r2SCAN with HSE06 band edges predicts that TiSi2 on CdTe(110) (remark: this method failed a lab check: a barrier's change between two contacts on one III–V crystal; this method failed a lab check: a barrier's change between two nitrides or other such compounds on Si or Ge) has an n-type barrier height of 0.26 eV and a p-type barrier height of 0.98 eV. r2SCAN with HSE06 band edges gives Nb on an In2AsP(110) substrate (remark: this method failed a lab check: a barrier's change between two contacts on one III–V crystal; this method failed a lab check: a barrier's change between two nitrides or other such compounds on Si or Ge) an n-type barrier height of 0.02 eV and a p-type barrier height of 0.73 eV. r2SCAN+rVV10 with HSE06 band edges gives Pm-3m NiAl(110) on Fm-3m Cs2SnCl6(110) (remark: this method failed a lab check: a barrier's change between two metals on one substrate) an n-type barrier height of 0.14 eV and a p-type barrier height of 3.78 eV. r2SCAN with hybrid band edges gives amorphous SiO2 on InGaAs2 (remark: a learned potential made the glass; this method failed its lab check) a conduction band discontinuity (SiO2 relative to InGaAs2) of 4.735 eV and a valence band discontinuity (barrier for holes) of 4.574 eV. r2SCAN with hybrid band edges, after melting in r2SCAN predicts that a-Hf0.9Si0.1O2/Ge (remark: this method failed its lab check) has a conduction band discontinuity (Hf0.9Si0.1O2 relative to Ge) of 2.87 eV and a valence band discontinuity (barrier for holes) of 2.992 eV. r2SCAN with HSE06 band edges gives C49-TiSi2 on a Si(110) substrate, with segregated Ba (remark: this method failed its lab check) an n-type barrier height of 0.53 eV and a p-type barrier height of 0.59 eV. r2SCAN+rVV10 with HSE06 band edges gives the Mo(110)/corundum-structured Ga2O3(11−20) interface an n-type barrier height of 0.16 eV. r2SCAN+rVV10 with HSE06 band edges predicts that P63/mmc Ti2AlC(0001) on F-43m BP(110) (remark: this method failed a lab check: a barrier's change between two metals on one substrate) has an n-type barrier height of 1.20 eV and a p-type barrier height of 0.75 eV. r2SCAN with hybrid band edges predicts that a-Ta0.7Mg0.3O2.05/GaN (remark: a learned potential made the glass; this method failed a lab check: barrier for electrons) has a conduction band discontinuity (Ta0.7Mg0.3O2.05 relative to GaN) of 1.554 eV. r2SCAN+rVV10 with HSE06 band edges predicts that the 1L SnS2/Nb(110) interface (remark: the sheet didn't stay whole; this method failed a lab check: a barrier's change between two contacts, against spectra) has an n-type barrier height of 1.225 eV and a p-type barrier height of 1.238 eV. r2SCAN+rVV10 with HSE06 band edges predicts that Ta2O5(111) [C2/c] with a TaB(010) [Cmcm] overlayer (remark: this method failed a lab check: a barrier's change between two metals on one substrate) has an n-type barrier height of 0.72 eV and a p-type barrier height of 3.96 eV. r2SCAN+rVV10 with HSE06 band edges gives the Cr(110)/KMgF3(110) interface an n-type barrier height of 3.20 eV. r2SCAN+rVV10 with HSE06 band edges gives MgGeO3(110) [C2/c] with a CrB(010) [Cmcm] overlayer (remark: this method failed a lab check: a barrier's change between two metals on one substrate) an n-type barrier height of 0.62 eV and a p-type barrier height of 3.97 eV. r2SCAN with HSE06 band edges gives VRh3 on a H-terminated diamond(100) substrate (remark: this method failed its lab check) an n-type barrier height of 4.36 eV and a p-type barrier height of 0.94 eV. r2SCAN+rVV10 with HSE06 band edges gives I4/mcm CuAl2(211) on Pca21 HfO2(110) (remark: this method failed a lab check: a barrier's change between two metals on one substrate) an n-type barrier height of 1.63 eV and a p-type barrier height of 4.41 eV. r2SCAN with hybrid band edges predicts that amorphous Zr0.9Ga0.1O1.95 on 4H-SiC (remark: a learned potential made the glass; this method failed a lab check: barrier for electrons) has a conduction band discontinuity (Zr0.9Ga0.1O1.95 relative to 4H-SiC) of 0.388 eV. r2SCAN+rVV10 with HSE06 band edges predicts that InGaAs2(100) [P-4m2] [zincblende (110)] with a NiAs(10-10) [P63/mmc] overlayer (remark: this method failed a lab check: a barrier's change between two metals on one substrate) has an n-type barrier height of 0.09 eV and a p-type barrier height of 0.47 eV. r2SCAN with HSE06 band edges predicts that Ti4P3 on a GaAs(110) substrate (remark: this method failed its lab check) has an n-type barrier height of 0.59 eV and a p-type barrier height of 0.63 eV. r2SCAN+rVV10 with HSE06 band edges gives the Nb(110)/LiNbO3(11−20) interface an n-type barrier height of 0.91 eV. r2SCAN+rVV10 with HSE06 band edges gives CaF2(111) [Fm-3m] with a Ti3InN(111) [Pm-3m] overlayer (remark: this method failed a lab check: a barrier's change between two metals on one substrate) an n-type barrier height of 2.41 eV and a p-type barrier height of 7.08 eV. r2SCAN+rVV10 with HSE06 band edges gives the Mo(110)/SrO(110) interface an n-type barrier height of 0.87 eV. r2SCAN with HSE06 band edges gives YB12 on a 3C-SiC(110) substrate (remark: this method failed its lab check) an n-type barrier height of 0.30 eV and a p-type barrier height of 1.92 eV. r2SCAN+rVV10 with HSE06 band edges predicts that the Pd(001)/corundum-structured Al2O3(11−20) interface has an n-type barrier height of 3.73 eV. r2SCAN with HSE06 band edges predicts that ScPd2Ga on a SiGe(110) substrate (remark: this method failed its lab check) has an n-type barrier height of 0.54 eV and a p-type barrier height of 0.50 eV.